Compound; Case; Theory; Remark; Classical hole trapping barrier from configuration-coordinate potential energy curves, defect charge 0 before capture [eV]; Marcus barrier for valence-band hole capture by the 0 charge state [eV]
m-HfO₂; Hf-site Fe, total magnetic moment 5 μB for q = +1 and 4 μB for q = 0; DFT-HSE06; "the spin is unsure; the host also self-traps holes; from an extrapolated curve; such barriers missed their lab check, and real ones can be far lower"; 0.05; 0.06